First-principles data

Q: What does r²SCAN give for triclinic Al3Na4O14Si3 in No. 1?
A: The ρ is 2.35 g/cm^3, the energy relative to competing phases is 46 meV/atom and the atomisation energy per atom is 5.55 eV atom⁻¹.

Task: estimate the r²SCAN result for triclinic GeLi2O5Ti in No. 2.
Answer: ρ 3.81 g/cm^3, energy relative to competing phases 37 meV/atom and atomisation energy per atom 5.37 eV atom⁻¹

Task: estimate the r²SCAN result for orthorhombic K2MnTe2 in No. 72.
Answer: ρ 3.54 g/cm^3, energy relative to competing phases -39 meV/atom and atomisation energy per atom 2.99 eV atom⁻¹

Task: estimate the PBE result for γ′-Fe4N in Pm-3m.
Answer: ρ 7.24 g/cm^3, energy relative to competing phases 20 meV/atom, atomisation energy per atom 5.02 eV atom⁻¹ and density of states at the Fermi level 0.87 per eV per atom
Measurements on it find a density of 7212 kg/m³ (E2_1 cubic).

Q: What does r²SCAN+U give for rhombohedral manganese(III) fluoride (MnF3) in No. 148?
A: The ρ is 3.48 g/cm^3 and the energy relative to competing phases is 17 meV/atom.
Experiment gives MnF3 (triclinic, distorted rhombohedral, P-1) a density of 3.66 g/cm³ (powder, X-ray diffraction).

Task: estimate the r²SCAN+U result for LiFeAs2O7 in C2.
Answer: ρ 4.19 g/cm^3 and energy relative to competing phases -16 meV/atom

Q: What does r²SCAN give for LiBaAs in P63/mmc?
A: The ρ is 4.44 g/cm^3 and the atomisation energy per atom is 3.35 eV atom⁻¹.

Task: estimate the r²SCAN result for rhombohedral AsBaLiP6 in No. 146.
Answer: ρ 2.46 g/cm^3, energy relative to competing phases 124 meV/atom and atomisation energy per atom 3.40 eV atom⁻¹